{"formula": "Mg3Y2Co2(100)", "sg": "Cmmm", "case": "9.3 Å thick film", "xc": "HISS", "work function [eV]": 3.32}
{"formula": "LiAg3Ru2O6", "sg": "C2/m", "case": "(010) surface, 8.9 Å film", "xc": "r2SCAN+rVV10", "work function [eV]": 4.89}
{"formula": "Ti2Nb2CN3", "sg": "P4mm", "case": "(110) surface, 4.3 Å film", "xc": "r2SCAN+rVV10", "work function [eV]": 3.06}
{"formula": "MnPd4Al5(110)", "sg": "P4/mmm", "case": "8.5 Å thick film", "xc": "DFT (r2SCAN)", "work function [eV]": 4.77}
{"formula": "La2Pd6In", "sg": "P-3m1", "case": "(10-11) surface, 7.7 Å film", "xc": "SG4", "work function [eV]": 2.82}
{"formula": "Ta4W2Mo3(10-10)", "sg": "P-3m1", "case": "3.9 Å thick film", "xc": "DFT (r2SCAN)", "work function [eV]": 4.24}
{"formula": "Ba2CaCu2ZnO6(101)", "sg": "P4/mmm", "case": "3.7 Å thick film", "xc": "hybrid DFT (HSE06)", "work function [eV]": 3.73}
{"formula": "pyrite palladium dinitride(001)", "sg": "Pa-3", "case": "4.8 Å thick film", "xc": "DFT-PBEsol", "work function [eV]": 4.15}